Calculated properties

According to LC-ωPBE-D3(BJ)/SMD//B3LYP-D4, the aqueous cleavage of the Ga-O bond of [Ga(OH)3-OSi(OH)3]⁻ (a cluster model of a silicate of Ga) by HF with H3O⁺ (3 additional explicit water molecules, 1 M preassociated etchant, incoming ligand binds to the metal first) (remark: this method missed its lab check; the metal has fewer neighbors than in many solids, so may react far more easily than its film; the metal may hold too few waters; ωB97M-V's barriers on metals are below measured ones; forms with a further bridge, which can be much lower, were left out) has a Gibbs energy barrier at 25 °C (largest rise from the reactants or any minimum reached first) of 26.5 kJ/mol and a log10 of the Eyring rate per bond in s⁻¹ (25 °C, 1 mol/L of preassociated etchant) of 8.2. According to LC-ωPBE-D3(BJ)/SMD//B3LYP-D4, aqueous-phase Si–Si bond scission by water (aided by H3PO4) in the SiH2F-SiH3 cluster model of Si (microsolvated by 3 extra waters, 1 mol/L etchant, associative route, not the most favorable path found) (remark: this method missed its lab check) has a Gibbs energy barrier at 25 °C (largest rise from the reactants or any minimum reached first) of 115.0 kJ/mol. At the r²SCAN-D4/SMD//B3LYP-D4 level, B–O bond cleavage in B(OH)2-OSi(OH)3 (a borosilicate glass cluster model) by OH⁻ in aqueous solution (1 extra explicit H2O, 1 M etchant, associative mechanism) (remark: this method missed its lab check; with so few waters the barrier may be far off) shows a Gibbs energy barrier at 25 °C (largest rise from the reactants or any minimum reached first) of 46.4 kJ/mol and a log10 of the Eyring rate per bond in s⁻¹ (25 °C, 1 mol/L of etchant) of 4.7. At the PBE0-D3(BJ)/SMD//B3LYP-D4 level, Si-Si bond oxidation by H2SO5 in water (silicon cluster model Si(SiH3)(OH)2-SiH3) (one-step oxidation by 1 molar preassociated etchant with 3 added explicit waters) (remark: this method missed its lab check) shows a Gibbs energy barrier at 25 °C (largest rise from the reactants or any minimum reached first) of 86.4 kJ/mol and a log10 of the Eyring rate per bond in s⁻¹ (25 °C, 1 mol/L of preassociated etchant) of -2.3. According to r²SCAN-D4/SMD//B3LYP-D4, the In-O hydrolysis step in acidic wet etching of In2O3 (modeled by the In(OH)2(H2O)-OIn(OH)2(H2O) cluster) with aqueous H3O⁺ (hydrolysis reaction, 3 additional explicit waters, etchant concentration 1 mol/L) (remark: this method missed its lab check; the metal has fewer neighbors than in many solids, so may react far more easily than its film; the metal may hold too few waters; ωB97M-V's barriers on metals are below measured ones; forms with a further bridge, which can be much lower, were left out) has a Gibbs energy barrier at 25 °C (largest rise from the reactants or any minimum reached first) of 43.2 kJ/mol and a log10 of the Eyring rate per bond in s⁻¹ (25 °C, 1 mol/L of etchant) of 5.2. At the r²SCAN-D4/SMD//B3LYP-D4 level, the aqueous cleavage of the Si-O bond of Si(CH3)3-OH (a cluster model of a low-k organosilicate) by OH⁻ (3 further explicit waters, etchant at 1 mol/L, associative path) (remark: this method missed its lab check) shows a Gibbs energy barrier at 25 °C (largest rise from the reactants or any minimum reached first) of 75.8 kJ/mol and a log10 of the Eyring rate per bond in s⁻¹ (25 °C, 1 mol/L of etchant) of -0.5. According to r²SCAN-D4/SMD//B3LYP-D4, the aqueous cleavage of the Hf-O bond of Hf(OH)3-OAl(OH)2(H2O) (a cluster model of doped or mixed HfO2) by water (hydrolysis in pure H₂O, 3 explicit waters in addition to the reactants) (remark: this method missed its lab check; the metal has fewer neighbors than in many solids, so may react far more easily than its film; the metal may hold too few waters; ωB97M-V's barriers on metals are below measured ones; forms with a further bridge, which can be much lower, were left out) has a Gibbs energy barrier at 25 °C (largest rise from the reactants or any minimum reached first) of 50.5 kJ/mol and a log10 of the Eyring rate per bond in s⁻¹ (25 °C, in pure water) of 4.0. At the r²SCAN-D4/SMD//B3LYP-D4 level, the breaking of the silicon-silicon bond in SiH2(SiH3)-SiH3 (a molecular model of silicon) by the HF2⁻ ion in water (4 additional explicit H₂O, etchant at 1 mol L⁻¹, associative reaction path) (remark: this method missed its lab check) shows a Gibbs energy barrier at 25 °C (largest rise from the reactants or any minimum reached first) of 101.1 kJ/mol and a log10 of the Eyring rate per bond in s⁻¹ (25 °C, 1 mol/L of etchant) of -4.9. According to LC-ωPBE-D3(BJ)/SMD//B3LYP-D4, the aqueous cleavage of the Ge-Ge bond of GeH(OH)2-GeH3 (a cluster model of germanium) by water (helped by H3PO4) (3 further explicit waters, etchant at 1 mol/L, direct path with no adduct) (remark: this method missed its lab check; ωB97M-V's barriers for Ge and SiGe are far above those from measured etch rates) has a Gibbs energy barrier at 25 °C (largest rise from the reactants or any minimum reached first) of 164.4 kJ/mol and a log10 of the Eyring rate per bond in s⁻¹ (25 °C, 1 mol/L of etchant) of -16.0. At the ωB97M-V/SMD//B3LYP-D4 level, the aqueous cleavage of the Si-O bond of Si(C(CH3)3)(CH3)2-OSiH3 (a cluster model of a silylated oxide or low-k film) by F⁻ (1 M etchant, 3 more waters treated explicitly, direct channel with no intermediate adduct, distinct from the lowest-lying path found) (remark: this method missed its lab check) shows a Gibbs energy barrier at 25 °C (largest rise from the reactants or any minimum reached first) of 109.0 kJ/mol. At the ωB97M-V/C-PCM//B3LYP-D4 level, cleavage of the Zr–O bond of ZrF3–OSi(OH)3, a molecular model of zirconium silicate, by HF together with H3O⁺ in water (3 additional explicit water molecules, 1 M preassociated etchant, incoming ligand binds to the metal first) (remark: this method missed its lab check; the metal has fewer neighbors than in many solids, so may react far more easily than its film; the metal may hold too few waters; ωB97M-V's barriers on metals are below measured ones; forms with a further bridge, which can be much lower, were left out) shows a Gibbs energy barrier at 25 °C (largest rise from the reactants or any minimum reached first) of 27.4 kJ/mol and a log10 of the Eyring rate per bond in s⁻¹ (25 °C, 1 mol/L of preassociated etchant) of 8.0. According to ωB97M-V/SMD//B3LYP-D4, aqueous Si–H hydrolysis on silicon with H3PO4 as promoter (cluster model: Si(SiH3)2(OH)-H) (1 M etchant, 3 more waters treated explicitly, direct channel with no intermediate adduct, distinct from the lowest-lying path found) (remark: this method missed its lab check) has a Gibbs energy barrier at 25 °C (largest rise from the reactants or any minimum reached first) of 110.6 kJ/mol. At the ωB97M-V/SMD//B3LYP-D4 level, the reaction of H2SO4 with Al(OH)2(H2O)–NHAl(OH)2(H2O) (model compound for AlN) that cleaves the Al–N linkage in aqueous solution (3 additional explicit water molecules, 1 M preassociated etchant, incoming ligand binds to the metal first) (remark: this method missed its lab check; the metal has fewer neighbors than in many solids, so may react far more easily than its film; the metal may hold too few waters; ωB97M-V's barriers on metals are below measured ones; forms with a further bridge, which can be much lower, were left out) shows a Gibbs energy barrier at 25 °C (largest rise from the reactants or any minimum reached first) of 76.4 kJ/mol and a log10 of the Eyring rate per bond in s⁻¹ (25 °C, 1 mol/L of preassociated etchant) of -0.6. According to PBE0-D3(BJ)/SMD//B3LYP-D4, the aqueous-phase oxidation of GeH2(OH)-SiH3 (a cluster representing SiGe) at the Ge-Si bond by the ClO⁻ ion (3 extra explicit H2O, [etchant] = 1 M, multistep oxidation pathway) (remark: this method missed its lab check; only the oxidant's O transfer was searched, and its Cl transfer may be much faster; ωB97M-V's barriers for Ge and SiGe are far above those from measured etch rates) has a Gibbs energy barrier at 25 °C (largest rise from the reactants or any minimum reached first) of 47.8 kJ/mol and a log10 of the Eyring rate per bond in s⁻¹ (25 °C, 1 mol/L of etchant) of 4.4. At the LC-ωPBE-D3(BJ)/SMD//B3LYP-D4 level, the In-P bond-breaking step in wet etching of InP (modeled by the In(OH)2(H2O)-PH2 cluster) by liquid water (hydrolysis in pure H₂O, 6 explicit waters in addition to the reactants) (remark: this method missed its lab check; the metal has fewer neighbors than in many solids, so may react far more easily than its film; the metal may hold too few waters; ωB97M-V's barriers on metals are below measured ones) shows a Gibbs energy barrier at 25 °C (largest rise from the reactants or any minimum reached first) of 73.0 kJ/mol and a log10 of the Eyring rate per bond in s⁻¹ (25 °C, in pure water) of 0.0. According to r²SCAN-D4/SMD//B3LYP-D4, the Si-O bond-breaking step in the wet etch of SiF3-OAl(OH)2(H2O) (cluster model of Al silicate) by aqueous F⁻ (3 additional explicit H₂O, etchant at 1 mol L⁻¹, associative reaction path) (remark: this method missed its lab check; the metal has fewer neighbors than in many solids, so may react far more easily than its film; the metal may hold too few waters; forms with a further bridge, which can be much lower, were left out) has a Gibbs energy barrier at 25 °C (largest rise from the reactants or any minimum reached first) of 30.4 kJ/mol and a log10 of the Eyring rate per bond in s⁻¹ (25 °C, 1 mol/L of etchant) of 7.5. At the PBE0-D3(BJ)/SMD//B3LYP-D4 level, the aqueous cleavage of the Si-O bond of SiF3-OSi(NH2)3 (a cluster model of silicon oxynitride) by water (helped by H3PO4) (3 further explicit waters, etchant at 1 mol/L, an alternative to the lowest path found, associative path) (remark: this method missed its lab check; rough, as a constrained structure stands in for a saddle) shows a Gibbs energy barrier at 25 °C (largest rise from the reactants or any minimum reached first) of 45.8 kJ/mol. At the r²SCAN-D4/SMD//B3LYP-D4 level, the aqueous cleavage of the Sn-O bond of Sn(CH3)(OH)2-OSn(OH)2CH3 (a cluster model of a tin-oxo resist) by two HF (alternative to the lowest reaction path found, bond from metal to entering group formed first, 3 extra explicit waters, c(etchant) = 1 mol/L, etchant fragments already together) (remark: this method missed its lab check; the metal has fewer neighbors than in many solids, so may react far more easily than its film; the metal may hold too few waters; ωB97M-V's barriers on metals are below measured ones; forms with a further bridge, which can be much lower, were left out) shows a Gibbs energy barrier at 25 °C (largest rise from the reactants or any minimum reached first) of 37.1 kJ/mol. At the LC-ωPBE-D3(BJ)/SMD//B3LYP-D4 level, the cleavage of the Ge-H bond of GeH2(SiH3)-H (a cluster model of SiGe) by OH⁻ with N(CH3)4⁺ in aqueous solution (with 3 extra waters treated explicitly, 1 mol L⁻¹ preassembled etchant, via an associative path other than the lowest path identified) (remark: this method missed its lab check; ωB97M-V's barriers for Ge and SiGe are far above those from measured etch rates) shows a Gibbs energy barrier at 25 °C (largest rise from the reactants or any minimum reached first) of 123.3 kJ/mol. At the ωB97M-V/C-PCM//B3LYP-D4 level, hydrolysis of the Si–N bond in the silicon nitride cluster model SiF3-NHSiH3 by water in aqueous solution (extra explicit H2O: 6, medium: pure water, path: associative, not the lowest found) (remark: this method missed its lab check; rough, as a constrained structure stands in for a saddle; ωB97M-V's Si-N barriers are far below those from measured etch rates) shows a Gibbs energy barrier at 25 °C (largest rise from the reactants or any minimum reached first) of 34.6 kJ/mol. According to ωB97M-V/SMD//B3LYP-D4, Si–O bond cleavage by aqueous H2PO4⁻ at Si(OH)2-O in the Si(OH)2O(SiH2O)2 ring (a cluster model of strained SiO2) (3 additional explicit H₂O, etchant at 1 mol L⁻¹, associative reaction path) (remark: this method missed its lab check) has a Gibbs energy barrier at 25 °C (largest rise from the reactants or any minimum reached first) of 59.5 kJ/mol, a log10 of the Eyring rate per bond in s⁻¹ (25 °C, 1 mol/L of etchant) of 2.4 and a log10 of the second-order Eyring rate constant per bond in L mol⁻¹ s⁻¹ (25 °C, dilute limit) of 2.4. According to DLPNO-CCSD(T)/CBS//B3LYP-D4 plus ωB97M-V/SMD solvation, the reaction of H3PO4 with Si(OSiH3)F2–OSiH3 (model compound for SiO2) that cleaves the Si–O linkage in aqueous solution (no added explicit waters, c(etchant) = 1 mol dm⁻³, alternative associative mechanism, the lowest path found being another) (remark: this method missed its lab check) has a Gibbs energy barrier at 25 °C (largest rise from the reactants or any minimum reached first) of 72.4 kJ/mol. At the ωB97M-V/C-PCM//B3LYP-D4 level, Si–H bond cleavage in SiH(SiH3)F-H (Si cluster model) by H2O in aqueous solution (associative mechanism, in pure water, 3 extra water molecules treated explicitly) (remark: this method missed its lab check) shows a Gibbs energy barrier at 25 °C (largest rise from the reactants or any minimum reached first) of 78.7 kJ/mol and a log10 of the Eyring rate per bond in s⁻¹ (25 °C, in pure water) of -1.0. At the ωB97M-V/C-PCM//B3LYP-D4 level, the Sc-O bond-breaking step in wet etching of Sc2O3 (modeled by the ScCl2(H2O)-OSc(OH)2(H2O) cluster) by liquid water (hydrolysis in pure H₂O, 3 explicit waters in addition to the reactants) (remark: this method missed its lab check; the metal has fewer neighbors than in many solids, so may react far more easily than its film; the metal may hold too few waters; ωB97M-V's barriers on metals are below measured ones; forms with a further bridge, which can be much lower, were left out) shows a Gibbs energy barrier at 25 °C (largest rise from the reactants or any minimum reached first) of 64.9 kJ/mol and a log10 of the Eyring rate per bond in s⁻¹ (25 °C, in pure water) of 1.4.